First-principles data

crystal; symmetry; method; enthalpy of formation [eV/atom]
tetragonal Ba₄MgSb₂Te₂; P4̄m2; DFT-HSE06; -1.45